DFT results

tetragonal Al1 Ca2 Pd3 Si4 (#115) was studied in r2SCAN, where its formation energy from the elements equals -0.7 eV/atom. Within r2SCAN, orthorhombic Au4 Ti1 (#71) is found to have a PDOS(EF) of titanium 3d orbitals per eV per atom of Ti of 1.31 and a PDOS(EF) of gold 5d orbitals per eV per atom of Au of 0.077. Within r2SCAN, monoclinic Ag2 In8 Sn3 (#12) is found to have a Bader volume averaged over Ag sites of 23.1 Å3, a Bader volume averaged over In sites of 26.6 Å3 and a Bader volume averaged over Sn sites of 29.3 Å3. Within r2SCAN, YZr3F15 (P-1) is found to have a minimum zirconium–fluorine bond distance d_min of 1.99 Å and a minimum yttrium–fluorine bond distance d_min of 2.22 Å. Within r2SCAN, hexagonal Ir3 Mn1 Y2 (#194) is found to have a magnitude of the spin contribution to the manganese magnetic moment in the presence of SOC of 3.47 μB. NaCdAuTe2 (Pccm) was studied in r²SCAN+rVV10, where its Bader volume averaged over Na sites equals 9.7 Å3, its Bader volume averaged over Cd sites equals 23.3 Å3, its Bader volume averaged over Au sites equals 33.7 Å3 and its Bader volume averaged over Te sites equals 40.7 Å3. Within r²SCAN+U+rVV10 shifted to the HSE06 gap, monoclinic Cl8 Mg1 Mn2 Pb1 (#10) is found to have a direct optical absorption onset E_onset at 1 μm⁻¹ of 4.90 eV, a computed absorption onset energy minus bandgap of 0.20 eV, a direct optical absorption onset E_onset at 10 μm⁻¹ of 5.11 eV, a direct absorption coefficient at 589 nm of 0.00 per μm and an ideal solar cell efficiency for a 0.5 μm thick absorber with direct absorption only of 0.0 %. Within r2SCAN, tetragonal Au1 In1 Sr2 (#123) is found to have an interband part of Im ε(ω) at a photon energy of 0.5 eV of 68, an interband part of Im ε(ω) at a photon energy of 0.75 eV of 48, an interband part of Im ε(ω) at a photon energy of 1 eV of 28, an interband part of Im ε(ω) at a photon energy of 1.25 eV of 13, an interband part of Im ε(ω) at a photon energy of 1.5 eV of 9.7 and an interband part of Im ε(ω) at a photon energy of 2 eV of 7.0. monoclinic Br8 K1 Sc1 Sn2 (#10) was studied in r²SCAN+rVV10, where its formation energy relative to the convex hull equals 71 meV atom⁻¹, its E_coh equals 3.34 eV/atom, its density ρ equals 3.97 g/cm3 and its DFT+SOC formation energy equals -1.334 eV/atom. C12H17NO4 (P-1) was studied in r²SCAN+rVV10, where its number of 2p electrons per carbon atom in filled states equals 2.7, its occupied C 2p band center relative to the valence band maximum equals -5.28 eV, its number of 1s electrons per hydrogen atom in filled states equals 0.6, its occupied H 1s band center relative to the valence band maximum equals -5.76 eV, its number of 2p electrons per oxygen atom in filled states equals 4.7 and its occupied O 2p band center relative to the valence band maximum equals -3.84 eV. hexagonal B1 Nd3 O9 W1 (#173) was studied in HSE06 (remark: 4f levels left out), where its computed Eg (direct) equals 4.92 eV, its computed SOC-corrected band gap equals 4.83 eV and its computed SOC-corrected minimum direct gap equals 4.85 eV. RbMgMnBr5 (C2/c) was studied in r²SCAN+U+rVV10, where its electron DOS mass mde equals 0.53 m_0, its effective density of states in the conduction band at room temperature equals 9.6e+18 per cm³, its separation between the lowest conduction band and the next one of the same spin equals 0.21 eV, its effective mass of holes equals 8.6 m_0, its hole density-of-states effective mass equals 7.0 m_0 and its effective density of states in the valence band at room temperature equals 4.7e+20 per cm³. Within r2SCAN, NbW (P4/nmm) is found to have a reflectivity (450 nm) of 55 %, a reflectivity (550 nm) of 56 %, a reflectivity (633 nm) of 59 % and a reflectivity (650 nm) of 59 %. monoclinic Ag1 Ca1 La1 Te3 (#11) was studied in r²SCAN+rVV10 shifted to the HSE06 gap, where its index of refraction at 29° to the a-axis for a wavelength of 589 nm equals 3.34, its refractive index for 589 nm light polarised parallel to the b-axis equals 3.41 and its n (λ = 589 nm, E at 16° to c) equals 3.51. Within r2SCAN, Ca2Rh3PdSb4 (P-4m2) is found to have an interband part of Im ε(ω) at a photon energy of 0.5 eV of 63, an interband part of Im ε(ω) at a photon energy of 0.75 eV of 45, an interband part of Im ε(ω) at a photon energy of 1 eV of 31, an interband part of Im ε(ω) at a photon energy of 1.25 eV of 24, an interband part of Im ε(ω) at a photon energy of 1.5 eV of 14 and an interband part of Im ε(ω) at a photon energy of 2 eV of 8.0. monoclinic K1 Rb1 S2 Se1 Si1 (#12) was studied in r²SCAN+rVV10, where its electron DOS mass mde equals 1.1 m_0, its effective density of states in the conduction band at room temperature equals 3e+19 per cm³, its energy separation to the next conduction band equals 0.87 eV, its effective mass of holes equals 1.9 m_0, its hole density-of-states effective mass equals 2.4 m_0 and its effective density of states in the valence band at room temperature equals 9.2e+19 per cm³. SrIrZnSn (R3m) was studied in r2SCAN, where its bulk modulus equals 69 GPa. rhombohedral O2 Pa2 S1 Se2 (#166) was studied in r2SCAN, where its r2SCAN Eg w/o SOC equals 0.74 eV. Within r2SCAN, monoclinic Pt4 Ta1 Zr1 (#12) is found to have a ħω_p (intraband, unscreened) of 4.60 eV, a lowest principal unscreened plasma frequency of 4.01 eV, a lowest plasmon energy ħω_pl of 12.05 eV, a solar absorptivity of the opaque material of 52 %, a light transmittance τv of a 10 nm layer of 26 % and a hyperbolic bandwidth of 0.00 eV. AgPbBiF6 (P-31c) was studied in r²SCAN shifted to the HSE06 gap, where its direct optical absorption onset E_onset at 1 μm⁻¹ equals 5.18 eV, its computed absorption onset energy minus bandgap equals 0.60 eV, its direct optical absorption onset E_onset at 10 μm⁻¹ equals 5.75 eV, its direct absorption coefficient at 589 nm equals 0.00 per μm and its ideal solar cell efficiency for a 0.5 μm thick absorber with direct absorption only equals 0.0 %. Within r²SCAN shifted to the HSE06 gap, LiGaGe-type lithium zinc antimonide is found to have a computed absorption onset energy minus bandgap of 0.51 eV, a direct optical absorption onset E_onset at 10 μm⁻¹ of 2.21 eV, a direct absorption coefficient at 589 nm of 9.1 per μm and an ideal solar cell efficiency for a 0.5 μm thick absorber with direct absorption only of 19.8 %. Within r²SCAN+U, tetragonal Cu1 Fe1 O6 Sr2 (#123) is found to have a Bader volume averaged over Sr sites of 15.0 Å3, a Bader volume averaged over Cu sites of 7.1 Å3, a Bader volume averaged over Fe sites of 6.5 Å3 and a Bader volume averaged over O sites of 11.6 Å3. tetragonal Ir5 P1 Sc1 (#123) was studied in r2SCAN, where its position of the reflectivity dip equals 470 nm and its reflectivity at the bottom of the spectral dip equals 50 %. Within r2SCAN, monoclinic B4 Cr3 Nb2 (#14) is found to have a Bader partial charge averaged over Nb sites of 1.28 e, a Bader partial charge averaged over Cr sites of 0.71 e and a Bader partial charge averaged over B sites of -1.18 e. monoclinic Li1 O8 Ru3 (#14) was studied in r²SCAN shifted to the HSE06 gap, where its static refractive index n(0) equals 3.61, its optical dielectric constant equals 13.0, its n at 589 nm equals 4.95, its zero-frequency electronic birefringence Δn(0) equals 0.551, its birefringence value (Δn) at λ = 589 nm equals 0.674 and its direct optical absorption onset E_onset at 1 μm⁻¹ equals 1.56 eV. Within r²SCAN+rVV10, monoclinic Ba12 Fe1 S20 Si3 (#6) is found to have a splitting between the top valence band and the next same-spin band of 0.03 eV. Within r2SCAN, hexagonal Al3 Co1 Y8 (#186) is found to have a rigidity modulus of 33.5 GPa, an elastic modulus (E) of 83.5 GPa, a Poisson's ratio σ of 0.25, a density ρ of 4.51 g/cm3, a K of 53.9 GPa and a universal anisotropy factor AU of 0.28. Within HSE06, K6SBr2Cl2 (C2/m) is found to have a computed band-gap energy of 2.8 eV. Within r²SCAN+rVV10 shifted to the HSE06 gap, trigonal Cd1 Cl6 Rb1 Y1 (#163) is found to have an ordinary index no at 589 nm (E ⊥ c) of 1.70 and a c-axis refractive index at 589 nm of 1.68. InAlSb2 (I-42d) was studied in GW (G0W0 from r²SCAN), where its computed band-gap energy equals 1.4 eV. trigonal Mg1 O6 Pa1 Pu1 (#163) was studied in r²SCAN shifted to the HSE06 gap, where its direct optical absorption onset E_onset at 1 μm⁻¹ equals 2.85 eV, its computed absorption onset energy minus bandgap equals 0.19 eV, its direct optical absorption onset E_onset at 10 μm⁻¹ equals 4.77 eV, its direct absorption coefficient at 589 nm equals 0.00 per μm and its ideal solar cell efficiency for a 0.5 μm thick absorber with direct absorption only equals 4.2 %. AgRhSnS3 (Cmcm) was studied in r2SCAN, where its product of resistivity and electron mean free path along the least favourable axis equals 170 ×10⁻¹⁶ Ω m².